Compound	Space group	Case	Theory	Result
alpha-Zn₃V₂O₈ (131)	-	-	r2SCAN+rVV10	surface energy per unit area 0.91 J/m2
Mg2Pd2Ga	Immm	-	r2SCAN	density 6.37 g/cm3; energy above the lowest-energy combination of other phases 31 meV/atom; cohesive energy 3.51 eV per atom; density of states at the Fermi energy 0.34 per eV per atom
CaMg3SiN4	I41/a	-	r2SCAN	average sound velocity v_m 5.58 km s⁻¹; longitudinal sound velocity along the fastest direction 9.18 km s⁻¹; min. single-crystal sound speed (all directions) 4.81 km s⁻¹; polycrystalline specific acoustic impedance ρv_L 26.4 MRayl; Cahill minimum thermal conductivity κ_min at 300 K 1.44 W/(m K)
defect chalcopyrite CdGa2Te4	I-4	-	r2SCAN	e-ph coupling parameter for 0.05 doped holes per atom using the r²SCAN functional 0.304; r2SCAN logarithmically averaged phonon energy ħω_log at a doping of 0.05 holes per atom 7.8 meV; r2SCAN-based critical temperature for superconductivity in anisotropic theory under p-type doping of 0.05 holes per atom 0.0 K; superconducting T_c at 0.05 holes/atom (r2SCAN) 0.0 K
CuGeAsTe	R3m	-	r2SCAN	elastic shear modulus 22 GPa; elastic modulus (E) 59 GPa
calcio-olivine (Ca₂SiO₄)	-	-	Boltzmann equation in r2SCAN	fraction of the phonon thermal conductivity carried by interband tunneling at 300 K (r2SCAN BTE) 5.75 %; ratio of largest to smallest principal lattice thermal conductivity at 300 K from the phonon Boltzmann equation at the r²SCAN level 1.70; mean phonon Γ/ω at 300 K (r2SCAN BTE) 1.45 %; BTE-calculated mean phonon thermal conductivity κ_ph at 300 K using the r²SCAN functional 7.42 W/(m K)
Zr₂RhCu	Fm3̄m, No. 225	-	r2SCAN+rVV10	magnetization M 0.00 μ_B/atom
Ba₃Lu₄O₉	R3, No. 146	-	DD-RSH-CAM with spin-orbit coupling	calculated excess of the smallest direct bandgap over the fundamental bandgap at the DD-RSH-CAM level 0.00 eV
Ni₂Mo₃O₈	P6₃mc, No. 186	-	r2SCAN+U	volume 10.9 A^3/atom
Ti₃GeN₂	P6₃/mmc, No. 194	-	r2SCAN	relative spread of the superconducting gap over the Fermi surface (r2SCAN, with any SOC correction) 54 %; London magnetic penetration depth of the defect-free crystal 67 nm; r2SCAN superconducting coherence length in the clean limit, including any spin-orbit correction 108 nm; λ⟨ω²⟩ (r2SCAN, with any SOC correction) 857 meV²; logarithmic moment ω_log of the Eliashberg spectral function at the r2SCAN level, after any spin-orbit correction 31.3 meV
HgGaSbTe	R3m, No. 160	start: HSE06	GW (G0W0@HSE06)	calculated bandgap 0.33 eV
Sc₃PbC	Pm3̄m, No. 221	-	Ziman's formula (on r2SCAN's electron-phonon coupling, with PBEsol's spin-orbit correction)	(1/ρ)(dρ/dT) of the phonon-limited resistivity at 300 K in r2SCAN with any SOC correction 0.411 % per K